Q: What does r²SCAN+rVV10 give for C10H14Cl6S2Sb2 (space group P21/c, No. 14)?
A: The mean Bader effective charge QB of Sb is 1.63 e, the mean Bader effective charge QB of C is -0.05 e, the mean Bader effective charge QB of H is 0.06 e, the mean Bader effective charge QB of S is -0.04 e and the mean Bader effective charge QB of Cl is -0.59 e.

Task: estimate the r2SCAN meta-GGA result for Zn2PdMg3Y3 (space group P-62m, No. 189).
Answer: magnitude of e²qQ/h at the Zn site 2.43 MHz and highest NQR transition frequency for Zn 0.730 MHz

Q: What does r2SCAN meta-GGA give for PdInIrO6 (space group P-31c)?
A: The bulk modulus B is 175 GPa.

Q: What does r2SCAN meta-GGA give for Sn3AgTi5 (space group P63/mcm, No. 193)?
A: The mean Bader effective charge QB of Ti is 1.07 e, the mean Bader effective charge QB of Ag is -0.83 e and the mean Bader effective charge QB of Sn is -1.50 e.

Task: estimate the r²SCAN+rVV10 result for C4H8AgN3S (space group P21/m, No. 11).
Answer: computed bandgap 3.82 eV

Q: What does r2SCAN meta-GGA give for Pt2YB2 (space group C2/c, No. 15)?
A: The yttrium 4d density of states at the Fermi energy per eV per yttrium atom is 0.55, the platinum 5d density of states at the Fermi energy per eV per platinum atom is 0.29 and the boron 2p density of states at the Fermi energy per eV per boron atom is 0.31.

Task: estimate the r2SCAN meta-GGA result for Cu3Ni2Ba (space group Cmcm, No. 63).
Answer: interband ε2 at 3 eV 11 and interband ε2 at 5 eV 5.5

Q: What does r²SCAN with spin–orbit coupling give for C32H24N2O2 (space group C2, No. 5)?
A: The r2SCAN band gap with spin-orbit coupling is 2.28 eV.